LAK on r2SCAN geometries run on heavily doped InGaZnO4 (R3m) in which 1.4×10²¹ lead atoms per cm³ replace 11.1% of the zinc atoms, crystal with Ga and Zn in separate layers, periodic array of neutral dopants, at the undoped r2SCAN lattice, no spin-orbit coupling (remark: not checked against measurements) finished: band velocity relative to the undoped band's (corrected for the array's band folding, conduction band, at the level that one electron per dopant would reach) = 0.91, spectral weight kept by the unfolded band (conduction band, at the level that one electron per dopant would reach) = 83 %, share of the band on Pb (conduction band, at the level that one electron per dopant would reach) = 2.9 %, share of the band on the replaced atom before doping (conduction band, at the level that one electron per dopant would reach) = 0.9 %
ωB97M-V/C-PCM//B3LYP-D4 run on wet-chemical scission of the organosilicate low-k model compound Si(CH3)(OH)2–OSi(OH)3 at its Si–O bond by HF2⁻ plus NH4⁺ in aqueous medium, 3 further explicit waters, etchant at 1 mol/L, its parts already together, associative path (remark: this method missed its lab check) finished: Gibbs energy of the reactant complex relative to the separated reactants (25 °C) = -0.3 kJ/mol, Gibbs energy of the first transition state relative to the separated reactants (Si-F forms and 2 H transfers, 25 °C) = 60.7 kJ/mol, Gibbs energy of the first intermediate relative to the separated reactants (adduct, 25 °C) = 30.6 kJ/mol, Gibbs energy of the second transition state relative to the separated reactants (H transfer, 25 °C) = 50.8 kJ/mol, Gibbs energy of the second intermediate relative to the separated reactants (adduct, 25 °C) = 44.0 kJ/mol, Gibbs energy of the third transition state relative to the separated reactants (H transfer, 25 °C) = 52.8 kJ/mol
rev-vdW-DF2 run on *CNC(CH3)NC → *CNC(CH2)NC + *H over Ni(111) (remark: this method missed its lab check) finished: activation barrier from the adsorbed reactant = 1.73 eV
r2SCAN meta-GGA run on a-InGaZnO (In:Ga:Zn = 4:1:1), O atom (bonded to 2 In and 2 Ga; 3.68 Å from the defect) at an O vacancy with one H 2.9 Å away (charge -1; as H on metal; the missing O was bonded to 3 In and 1 Zn; the metals nearest to the vacant site are In at 1.9 Å, In at 2.1 Å, Zn at 2.2 Å, In at 2.2 Å and In at 3.6 Å) (remark: such values missed their lab check; a learned potential made the glass; it may ionize in a larger cell; metals trap two of the electrons, and in HSE06 such forms are almost never as stable as charge +1) finished: quadrupole coupling C_Q of ¹⁷O = -2.31 MHz, field-gradient asymmetry η = 0.71
PBE0-D3(BJ) on r2SCAN+rVV10 geometries run on non-crystalline As2Se3, reaction As-As + HF → As-F + H-As of one molecule with one As-As bond, at one 2.51 Å bond picked as typical, with the attacked As bonded to 2 Se and 1 As, and the leaving As to 2 Se and 1 As at angles of 94° and 101° to the bond (remark: the same calculation in r2SCAN+rVV10 missed its lab check on reaction energies; a learned potential made the glass) finished: reaction energy (from the free gas and the empty glass, negative if favourable) = 0.80 eV
HSE06 hybrid DFT run on HfZrO4 (#7), Ta_Hf–O_i pair, an ordered alloy, in its lowest form at each charge (remark: the supercell may bias an open shell's anisotropy; not checked against measurements) finished: slope of the formation energy with tensile biaxial strain in the (001) plane (charge -2, Fermi level at the valence band top) = 25 meV/%, slope of the formation energy with tensile strain under uniaxial stress along [100] (charge -2, Fermi level at the valence band top) = 24 meV/%
ωB97M-V/SMD//B3LYP-D4 run on Ti–N bond cleavage in TiF3-NH2 (a cluster model of an oxidized titanium nitride surface) by HCl in aqueous solution, 3 further explicit waters, etchant at 1 mol/L, its parts already together, a path on which the metal first binds the new group (remark: this method missed its lab check; includes the metal's uptake of water; the metal may hold too few waters) finished: Gibbs energy of the reactant complex relative to the separated reactants (25 °C) = -109.8 kJ/mol, Gibbs energy of the first transition state relative to the separated reactants (Ti-Cl forms and H transfer, 25 °C) = -57.5 kJ/mol, Gibbs energy of the intermediate relative to the separated reactants (with the bond whole and a new group other than water on the metal, 25 °C) = -112.2 kJ/mol, Gibbs energy of the second transition state relative to the separated reactants (Ti-N breaks, 25 °C) = -47.7 kJ/mol, Gibbs energy of the product complex relative to the separated reactants (25 °C) = -132.6 kJ/mol
G0W0@ωB97X-D3(BJ)//ωB97X-D3(BJ) run on gaseous InMe3(NH3), name: amminetrimethylindium (remark: not checked against measurements) finished: binding energy of occupied level 8 (counted from the highest, with levels of like energy grouped) = 22.9 eV, binding energy of occupied level 9 (counted from the highest, with levels of like energy grouped) = 29.1 eV
r2SCAN molecular dynamics run on O/TiN(100) at a coverage of 11.2 atoms/nm² on the initially bare surface, recoil ejection of O from the surface, kick along the outward normal to the O atom, which has 2 O-Ti bonds to the surface and is outermost, 0.71 nm² cell at 0 K, one trajectory after a recoil of 10.04 eV finished: gain in potential energy (at 67.96 fs) = 8.43 eV
r2SCAN meta-GGA run on GaP (F-43m) with S on 6.25% of the P sites (1.5×10²¹ cm⁻³), periodic array of neutral dopants, at the undoped r2SCAN lattice, no spin-orbit coupling (remark: not checked against measurements) finished: shift of the valence band edge on doping (aligned at the host's cores) = -0.132 eV, spectral weight kept by the valence band edge = 97 %, share of the valence band edge on S = 2.7 %, shift of the conduction band edge on doping (aligned at the host's cores) = -0.104 eV, spectral weight kept by the conduction band edge = 84 %, share of the conduction band edge on S = 5.8 %
r2SCAN on HSE06 geometries run on β-Si3N4, Hf_Si–Si_N pair, charge 0, spin 1/2, on the N site with 3 Si at a mean 1.74 Å, about C1 symmetry, nucleus: Si with 3 N at 1.74 to 1.76 Å and 1 Si at 2.35 Å, 2.35 Å from the atom with the most spin (remark: the isotropic part lacks core polarization) finished: isotropic ²⁹Si hyperfine coupling a = 17.8 MHz, axial ²⁹Si hyperfine coupling b (A∥ = a + 2b) = 1.53 MHz
LAK on r2SCAN geometries run on a-InGaZnO (In:Ga:Zn = 3:1:1), O atom (bonded to 1 In and 3 Ga; 3.55 Å from the defect) at an O vacancy holding two H (charge +2; as one H on metal and a hydroxyl; the missing O was bonded to 2 In and 1 Ga; nearest metals Ga at 1.7 Å, In at 2.3 Å, In at 2.9 Å, In at 3.3 Å and Zn at 3.4 Å) (remark: such values missed their lab check; a learned potential made the glass; includes a lasting rearrangement of the glass) finished: quadrupole coupling C_Q of ¹⁷O = -2.66 MHz